Simulation summary

crystal; symmetry; case; theory; result
tetragonal Ca2LiGe3Al4; P-4m2, No. 115; -; r2SCAN+rVV10; DOS within ~0.2 eV of E_F 0.336 states/eV per atom
tetragonal rhodium cobalt silicide Rh2CoSi; I4/mmm, No. 139; -; DFT (LDA); "DOS within ~0.2 eV of E_F 1.019 states/eV per atom; mean carrier speed at the Fermi energy 2.583 10⁵ m/s; spin polarisation in the vicinity of the Fermi level -19.31 %; G_VRH 94.31 GPa; E_VRH 253.1 GPa; elastic tensor component C11 322.8 GPa"
trigonal HfSi2C3; P3m1, No. 156; -; DFT (LDA); DOS within ~0.2 eV of E_F 0.405 states/eV per atom
orthorhombic Hf-Nb-Pt compound Hf3Nb3Pt2; Pmm2, No. 25; under uniaxial strain of -1.5% in the [010] direction; DFT-r2SCAN; "DOS within ~0.2 eV of E_F 0.573 states/eV per atom; energy relative to the unstrained structure 3.929 meV/atom; axial stress under uniaxial loading (tensile positive) -4.675 GPa"
hexagonal chromium molybdenum vanadium nitride Cr2MoVN4; P-6m2, No. 187; biaxial ε_∥ = -0.75%, (0001) plane; DFT-r2SCAN; "DOS within ~0.2 eV of E_F 0.458 states/eV per atom; energy relative to the unstrained structure 2.195 meV/atom; average in-plane stress (tensile positive) -5.609 GPa"
Sc2Fe3Ir; R-3m; spins parallel; DFT (LDA); "DOS within ~0.2 eV of E_F 0.967 states/eV per atom; spin polarisation in the vicinity of the Fermi level -8.13 %; largest local spin magnetic moment μ_spin 1.645 Bohr magnetons"
rhombohedral MgCu3S2Se2; R3m, No. 160; -; DFT-PBEsol; DOS within ~0.2 eV of E_F 0.681 states/eV per atom
orthorhombic Pt-Zn compound Pt5Zn3; Cmmm, No. 65; under uniaxial strain of +2% in the [001] direction; WC; DOS within ~0.2 eV of E_F 0.531 states/eV per atom
tetragonal Ti-V-Al compound TiVAl; I4mm, No. 107; constrained to the CoVAl lattice; DFT-r2SCAN; "DOS within ~0.2 eV of E_F 1.000 states/eV per atom; mean carrier speed at the Fermi energy 2.304 10⁵ m/s; spin polarisation in the vicinity of the Fermi level 46.84 %; largest local spin magnetic moment μ_spin 0.603 Bohr magnetons"
monoclinic Pd-Cu-Sn compound PdCu2Sn4; C2/m, No. 12; -; optPBE-vdW; DOS within ~0.2 eV of E_F 0.355 states/eV per atom
monoclinic CGeSi3; C2/m, No. 12; -; SOGGA11; DOS within ~0.2 eV of E_F 0.144 states/eV per atom
orthorhombic tin molybdenum germanide SnMoGe2; Pmc21, No. 26; -; DFT-r2SCAN; DOS within ~0.2 eV of E_F 0.207 states/eV per atom